Calculations on RhCdSn (F-43m, cubic) with r2SCAN meta-GGA yield a bulk modulus of 109 GPa.
With r2SCAN meta-GGA, we obtain for CaSnI4 (P2/m, monoclinic) a bulk modulus of 9 GPa.
With GGA-PBEsol, we obtain for Ni12Si3Sb (Im-3m, cubic) a bulk modulus of 227 GPa.
With r2SCAN+D4, we obtain for Li2VO3(OH) (P2_1, monoclinic) a bulk modulus of 56 GPa.
Calculations on K2BaGa4Si8Te24 (P422, tetragonal) with r2SCAN+rVV10 yield a bulk modulus of 15 GPa.
Calculations on Zn3SnAs2Te2 (P-4m2, tetragonal) with r2SCAN+rVV10 yield a bulk modulus of 59 GPa.
Calculations on Ir6Pt2B8I (C2/m, monoclinic) with r2SCAN meta-GGA yield a bulk modulus of 47 GPa.
Calculations on TlBiSn6Te8 (Fm-3m, cubic) with r2SCAN+rVV10 yield a bulk modulus of 44 GPa.